With HSE06 with spin–orbit coupling, we obtain for tetragonal Zr$_{2}$NiRuBi$_{2}$ (I-42d) an undoped electrical conductivity over relaxation time along the a axis at 600 K of 0.0090 ×10¹⁸ per Ω m s, an undoped electrical conductivity over relaxation time along the a axis at 900 K of 0.16 ×10¹⁸ per Ω m s, a relaxation-time-normalized electrical conductivity of the undoped crystal parallel to the c axis at 600 K of 0.0063 ×10¹⁸ per Ω m s and a relaxation-time-normalized electrical conductivity of the undoped crystal parallel to the c axis at 900 K of 0.10 ×10¹⁸ per Ω m s.